Calculations on GaAl2N3 (Cm) (Cm order with 39% unlike pairs) with r2SCAN meta-GGA (remark: doubtful: it includes the strain energy of another functional's geometry) yield a configurational energy relative to the ordered Cm structure containing 44% unlike pairs of 0.819 meV/atom.

Calculations on ordered Al₀.₅Ga₀.₅As (Cm) (Cm order with 50% unlike pairs) with DFT (PBEsol) yield a configurational energy relative to the ordered Cm structure containing 44% unlike pairs of 0.230 meV/atom.

Calculations on InGa₂Sb₃ (Cm) (Cm order with 50% unlike pairs) with PW91 (remark: doubtful: it includes the strain energy of another functional's geometry) yield a configurational energy relative to the ordered Cm structure containing 44% unlike pairs of -4.038 meV/atom.

Calculations on GaAlP2 (Cm) (Cm order with 50% unlike pairs) with r2SCAN meta-GGA yield a configurational energy relative to the ordered Cm structure containing 44% unlike pairs of 0.313 meV/atom.

With GFN1-xTB (tight binding), we obtain for SnSi₂Ge₃ (Cm) a configurational energy relative to the ordered Cm structure containing 44% unlike pairs of 13.24 meV/atom.

Calculations on Cd2SSe (Cm) (Cm order with 56% unlike pairs) with DFT (PBE) yield a configurational energy relative to the ordered Cm structure containing 44% unlike pairs of -1.695 meV/atom.

With rigid-ion Morse (force field), we obtain for MgZn2O3 (Cm) (Cm order with 50% unlike pairs) a configurational energy relative to the ordered Cm structure containing 44% unlike pairs of -0.537 meV/atom.

With GFN1-xTB (tight binding), we obtain for Ga₃PAs₂ (Cm) a configurational energy relative to the ordered Cm structure containing 44% unlike pairs of 2.415 meV/atom.